Computed values

Within PBEsol+DMFT, Gd5V2O12 (C2) is found to have a largest long-lived d-shell local moment in the paramagnetic state of 0.845 μ_B and a maximum instantaneous local moment of a d shell of 1.577 μ_B.
Within PBEsol+DMFT, Ag substituting for In (site 1 of 2) in Ti2In5 (P4/mbm) (1 in 20) is found to have a largest long-lived d-shell local moment in the paramagnetic state of 0.452 μ_B and a maximum instantaneous local moment of a d shell of 1.717 μ_B.
Within PBEsol+DMFT, a (101)-oriented CoCdOS surface (#129) (10.2 Å film) is found to have a largest long-lived d-shell local moment in the paramagnetic state of 2.753 μ_B and a maximum instantaneous local moment of a d shell of 2.796 μ_B.
Within PBEsol+DMFT, VAgBaTe3 (#11) is found to have a largest long-lived d-shell local moment in the paramagnetic state of 2.501 μ_B and a maximum instantaneous local moment of a d shell of 2.804 μ_B.
PdMnP (#129) was studied in PBEsol+DMFT, where its largest long-lived d-shell local moment in the paramagnetic state equals 1.717 μ_B and its maximum instantaneous local moment of a d shell equals 2.467 μ_B.
Within PBEsol+DMFT, a neutral Au vacancy (site 6 of 7) in MnAu14Ge (Amm2) (32-atom cell) is found to have a largest long-lived d-shell local moment in the paramagnetic state of 3.953 μ_B and a maximum instantaneous local moment of a d shell of 4.036 μ_B.
Within PBEsol+DMFT, a two-dimensional (2D) nanosheet of Ni2NbTe2Se (#11) (1 layer) is found to have a largest long-lived d-shell local moment in the paramagnetic state of 0.127 μ_B, a maximum instantaneous local moment of a d shell of 1.737 μ_B and a QP mass enhancement of 1.328.
Within PBEsol+DMFT, aluminum-site iron in AlNb4C3 MAX phase (25% Fe) is found to have a largest long-lived d-shell local moment in the paramagnetic state of 2.077 μ_B and a maximum instantaneous local moment of a d shell of 2.534 μ_B.
Within PBEsol+DMFT, Ni4Co3Mo (#139) is found to have a largest long-lived d-shell local moment in the paramagnetic state of 1.151 μ_B, a maximum instantaneous local moment of a d shell of 1.778 μ_B and a QP mass enhancement of 2.583.
Ti substituting for Ga in TlSe-type InGaTe2 (I4/mcm) (1 in 8) was studied in PBEsol+DMFT, where its largest long-lived d-shell local moment in the paramagnetic state equals 0.369 μ_B and its maximum instantaneous local moment of a d shell equals 1.501 μ_B.
Within PBEsol+DMFT, a (110)-oriented Fe5Sb4 surface (#87) (13.1 Å film) is found to have a largest long-lived d-shell local moment in the paramagnetic state of 1.658 μ_B and a maximum instantaneous local moment of a d shell of 2.222 μ_B.
Ir7Mn (#139) was studied in PBEsol+DMFT, where its largest long-lived d-shell local moment in the paramagnetic state equals 2.638 μ_B and its maximum instantaneous local moment of a d shell equals 3.065 μ_B.